Q: What does r2SCAN with semicore states give for an In atom (bonded to 5 O at 2.05 to 2.39 Å) in InGaZnO4 in a low-density amorphous state at 5.53 g/cm³ (defect-free, quenched sample 4) (remark: such values missed their lab check, which had only other elements; a learned potential made the glass)?
A: The quadrupole coupling C_Q of ¹¹⁵In is 251 MHz.